compound, space group, system, functional, remark, result
rhombohedral PdPtBr6, R-3, -, rev-vdW-DF2, without LO-TO splitting, highest phonon wavenumber at q = 0 (without LO–TO splitting) 202 cm^-1
NaLi3H4, Pm-3m, -, r²SCAN, -, V/N 9.9 Å3/atom
orthorhombic Mo2IrNi, Pmmm, -, r²SCAN, -, average DOS within approximately ±0.2 eV of the Fermi level 0.675 states/eV per atom; avg. Fermi velocity v_F 3.996 10⁵ m/s; arithmetic mean of the Voigt and Reuss shear moduli 138.9 GPa; isotropic Young's modulus in the Voigt–Reuss–Hill (VRH) scheme 359.9 GPa; VRH Poisson's ratio 0.295; longitudinal acoustic velocity (polycrystalline average) 6.026 km s⁻¹
monoclinic Ba2SrPd6Sn3, C2/m, -, PET-MAD-S 1.6 (machine-learned potential), -, V/N 25.3 Å3/atom
tetragonal SrRh2As2, I4/mmm, [001] axis strained uniaxially by +3.6%, CHGNet 0.3.0 (machine-learned potential), -, lowest zone-center optical phonon frequency (negative if imaginary) 53.83 cm^-1
rhombohedral VSe2, R3m, -, PBEsol+DMFT, -, largest long-lived d-shell local moment in the paramagnetic state 0.587 μB; largest instantaneous d-shell moment m_inst 1.873 μB; quasiparticle mass enhancement factor m*/m_b 1.621
monoclinic BaAgPSe3, P2_1/m, -, HSE, doubtful, calculated band gap E_g 0.22 eV
orthorhombic NbCo5, Cmmm, lattice fixed to that of NbIr5, r²SCAN, -, lowest zone-center optical phonon frequency (negative if imaginary) 72.37 cm^-1
orthorhombic Sr2CuPdAl6, Amm2, -, PET-MAD-S 1.6 (machine-learned potential), -, "speed of sound (shear waves, polycrystal) 2.899 km s⁻¹; Debye characteristic temperature from elastic data 350.4 K"
hexagonal Ni3Sn, P6_3/mmc, biaxially strained by +1.6% in the (0001) plane, PET-OMAD-S (machine-learned potential), -, strain energy per atom 5.602 meV per atom; mean biaxial stress (tension positive) 4.461 GPa
BaAgSn, P-6m2, -, SevenNet-0 (machine-learned potential), doubtful: it relaxed to a cell whose proportions differ from the given one's by over 8%, V/N 33.5 Å3/atom
rhombohedral HgAsP, R3m, -, MACE-MPA-0 (machine-learned potential), doubtful: it relaxed to a cell whose proportions differ from the given one's by over 8%, lowest zone-center optical phonon frequency (negative if imaginary) 20.77 cm^-1